excess Li atom in non-crystalline W39Si23N38, relaxed from the largest voids, site-averaged by RPBE on r²SCAN geometries (remark: not checked against measurements; a learned potential made the glass; the glass settled further at some sites) → heat of solution relative to bulk Li -1.12 eV
V_O defect in the interface region of a-HfO2 on a-Al2O3, in the amorphous Al2O3, 5.0 Å away from interface 1 by TASK (remark: one site in one model; shallow levels aren't counted; includes a wider rearrangement of the stack; a lower state of another sort isn't counted; a lower structure may be missing) → stable charge state at the VBM of amorphous HfO2 2 e, stable charge q with the Fermi energy at the amorphous HfO2 conduction-band edge 0.00 e